Task: estimate the G0W0@ωB97X-D3(BJ)//ωB97X-D3(BJ) result for gaseous HfCl4(py) (name: tetrachloro(pyridine)hafnium) (remark: not checked against measurements).
Answer: vertical ionization energy from occupied level 1 (counted from the HOMO, degenerate levels as one) 10.7 eV, vertical ionization energy from occupied level 2 (counted from the HOMO, degenerate levels as one) 10.9 eV, vertical ionization energy from occupied level 3 (counted from the HOMO, degenerate levels as one) 10.9 eV, vertical ionization energy from occupied level 4 (counted from the HOMO, degenerate levels as one) 11.3 eV, vertical ionization energy from occupied level 5 (counted from the HOMO, degenerate levels as one) 11.5 eV and vertical ionization energy from occupied level 6 (counted from the HOMO, degenerate levels as one) 11.5 eV

Q: What does r²SCAN+rVV10//rev-vdW-DF2 give for the reaction IrO(EtCp)* → Ir(EtCp)* + O* on Ir(100) (remark: the same calculation in rev-vdW-DF2 missed its lab check; an adsorbate's ring lies on the surface, and has nearly left its metal)?
A: The activation barrier relative to the adsorbed reactant is 0.53 eV.

Q: What does r²SCAN+rVV10 on rescaled rev-vdW-DF2 geometries give for outward diffusion of H at the Si-terminated TaSi2(10-12) surface (the most weakly bound atom of an adsorbed layer of 9.8 H atoms/nm² (10 per cell), with the others left on the surface, from its most stable site up to 2.15 Å deep to that on the surface) (remark: not checked against measurements; metastable, as a structure with another adatom moved lies lower)?
A: The overall electronic energy barrier (w/o ZPVE) is 0.25 eV.

Task: estimate the r²SCAN+rVV10 result for initially clean Si(100)-p(2×2) with buckled dimers after adsorption of 13.5 N atoms per nm² (cell area 1.18 nm²) (remark: a rebuilt layer, which a real surface needn't reach; from a provisional projection).
Answer: initial-state average ICOHP of the back bonds to Si left unbroken, for surface Si that gains 1 added N neighbors -5.42 eV and mean ICOHP of the intact Si–Si back bonds after modification, for surface Si bonded to 1 added N -3.59 eV

Task: estimate the r²SCAN+rVV10 result for antipolar Hf$_{0.5}$Zr$_{0.5}$O$_{2}$, orthorhombic, SG 61 (Pbca) (in-plane lattice fixed to the polar phase's (101) plane at +2% biaxial strain, most stable orientation of this phase, one Hf$_{16}$Zr$_{16}$O$_{64}$ special quasirandom structure).
Answer: unit-cell volume per cation site 34.15 Å³ and average biaxial film stress σ$_{f}$ (compressive negative) 8.5 GPa

Q: What does HSE06 on r²SCAN geometries give for an H atom (neighbours Ga at 1.66 Å (which has 4 O), Zn at 1.78 Å (4 O); nearest O at 2.37 and 2.40 Å) at interstitial H (charge -1; as H on metal; nearest metals Ga at 1.7 Å, Zn at 1.8 Å, Zn at 2.3 Å, Ga at 2.4 Å and Ga at 3.5 Å) in a-In–Ga–Zn–O with cation ratio In:Ga:Zn = 1:1:2 (remark: such values missed their lab check, which had only other elements; a learned potential made the glass; usually not the lowest form at this charge)?
A: The ²H quadrupole coupling constant C_Q is 0.048 MHz and the electric-field-gradient (EFG) asymmetry η is 0.30.

Q: What does r²SCAN+rVV10 give for the etch reaction 1/2 Cu2O(s) + HCl(g) + CO(g) → CuCl(CO)(g) + 0.5 H2O(g) of Cu$_{2}$O bulk (space group Pn-3m)?
A: The ΔE$_{overall}$ per atom removed is -0.40 eV.

Q: What does G0W0@ωB97X-D3(BJ)//ωB97X-D3(BJ) give for gaseous Mo(CO)3(PMe3) (name: tricarbonyl(trimethylphosphine)molybdenum) (remark: not checked against measurements)?
A: The vertical ionization energy from occupied level 7 (counted from the HOMO, degenerate levels as one) is 14.0 eV, the vertical ionization energy from occupied level 8 (counted from the HOMO, degenerate levels as one) is 14.0 eV, the vertical ionization energy from occupied level 9 (counted from the HOMO, degenerate levels as one) is 14.3 eV, the vertical ionization energy from occupied level 10 (counted from the HOMO, degenerate levels as one) is 14.3 eV, the vertical ionization energy from occupied level 11 (counted from the HOMO, degenerate levels as one) is 14.6 eV and the vertical ionization energy from occupied level 12 (counted from the HOMO, degenerate levels as one) is 14.7 eV.